{"compound": "rhombohedral Mo₂Ru₄CuAl", "space_group": "R3̄m", "system": "Vac_{Ru}[0] defect (8-fold site), pure-element reservoirs, 32-atom supercell", "method": "r2SCAN+SOC", "remark": "doubtful: it includes the strain energy of another functional's geometry", "formation energy [eV]": 1.9}